Crystal	Symmetry	Functional	Result
Mn2Co3Tl	Cmmm	r2SCAN	magnetic moment 1.88 μB per atom
Mg2AuZn3	R-3m	HSE06	calculated VBM–CBM gap 0.00 eV
CuAlSnTe$_{4}$	No. 82	GW (G0W0 from HSE06)	calculated VBM–CBM gap 1.19 eV
Ti$_{3}$InSi$_{2}$	No. 123	PET-OMAD-S (machine-learned potential)	formation energy per atom -0.49 eV/atom